[rev-vdW-DF2//r2SCAN+rVV10] α-cristobalite SiO2(101) with 4.9 ≡Si-OH per nm² (one OH per surface Si bearing it), etch step (*O)3Si(OH) + HF(g) + H2O(g) → (*O)3SiF + H2O(g) + H2O(g) (HF replacing OH, with H2O as the proton's relay), periodic surface cell, 1.63 nm² in area (remark: r2SCAN+rVV10 missed its lab check on barriers; a lower path may exist): forward activation barrier starting from the adsorbed reactant = 1.21 eV, ETS − E_separated reactants = -0.16 eV, reverse barrier from the adsorbed products = 1.19 eV, overall activation barrier including product desorption (maximum energy increase from any state to a subsequent one) = 1.21 eV
[RPBE//r2SCAN+rVV10] (2×1) Ge(100) with one hydrogen atom chemisorbed on each atom of the surface dimers, etch step (*Ge)2Ge(OH)2 + H2O(g) + NH3(g) → (*Ge)Ge(OH)3 + *GeH + NH3(g) (H2O breaking the Ge-Ge back bond, with NH3 as the proton's relay; once the site has reacted with 1 H2O), simulation box with 1.28 nm² in-plane area (remark: r2SCAN+rVV10 missed its lab check on barriers; a barrierless path may exist; a higher saddle may lie on the way; the saddle covers only a later part of the step): E(TS) − E(adsorbed reactants) = 1.99 eV, energy of the transition state with respect to the infinitely separated reactants = 1.59 eV
[HSE06-D3(BJ)//r2SCAN+rVV10] otherwise clean GaN(10-10) surface, reaction H2(g) + C2H5* → H* + C2H6(g) (exchange with a surface group; the molecule's H atom bonds to the surface group's C atom, and the rest of the molecule stays on the surface) at a surface Ga atom, adjacent N-H group, surface supercell of 1.32 nm² (remark: not checked against measurements): surface reaction barrier from the adsorbed reactant, E_act = 1.20 eV, ETS − E(separated reactants) = 1.01 eV, reverse barrier from the adsorbed products = 1.03 eV, effective energy barrier including the desorption step (largest climb from any state to any later state) = 1.20 eV
[r2SCAN+rVV10] clean GaP(110) slab, etch step *GaBr + HBr(g) → *GaBr-Br + H (on 1 P), where Br is shared with Ga (HBr splitting its H-Br bond; once the site has reacted with 1 HBr), periodic surface cell, 1.25 nm² in area (remark: not checked against measurements; a barrierless path may exist; a higher saddle may lie on the way; the saddle covers only a later part of the step): ΔE‡ relative to the initial state = 1.01 eV, ETS − E_separated reactants = -0.78 eV